Formula	Space group	System	Method	IP [eV]	lab value
Y2CF2	P-3m1	(11-20) surface, 7.3 Å film	DFT-HSE06	3.34	-
triclinic indium(III) telluride	P1	freestanding sheet, 1L	DFT (LDA)	5.24	-
wurtzite CdSe	P63mc	(10-10) surface, 11.2 Å film	vdW-DF2	5.96	CdSe (P63mc): ionisation energy = 6.65 eV
orthorhombic Sn₃GeO₈(010) slab	Immm	9.9 Å thick film	rSCAN	7.53	-
SnBr2	P63/m	(10-11) surface, 8.1 Å film	HSE12s	6.75	-
Tl2HgSnTe4	I-42m	(100) surface, 8.4 Å film	mBEEF	5.70	-
MgCd2Hg2S5	I-4m2	(100) surface, 6.2 Å film	HISS+SOC	6.48	-
rhombohedral BeCd₃S₂Te₂(112̄0) slab	R3m	4.2 Å thick film	DFT-HSE06	6.36	-
tetragonal In₂TeS₄(100) slab	I4/m	7.3 Å thick film	HISS+SOC	6.93	-
trigonal silver indium selenide(112̄0) slab	P3m1	4.3 Å thick film	DFT-PBEsol	5.68	-
La2OS2	Cmc21	(010) surface, 7.6 Å film	DFT-HSE06	5.32	-
trigonal PbCd₂STe₂(112̄0) slab	P3m1	9.3 Å thick film	sX-LDA	5.43	-
monoclinic FeBi₂F₈(001) slab	C2/m	8.8 Å thick film	DFT-PBEsol	2.88	-
tetragonal ThCuPO(100) slab	P4/nmm	3.9 Å thick film	r2SCAN+D4	3.86	-
orthorhombic bismuth indate(010) slab	Pna2₁	11.3 Å thick film	DFT-HSE06	6.31	-
orthorhombic In₂AlNP₂(010) slab	Imm2	9.8 Å thick film	DFT (LDA)	4.66	-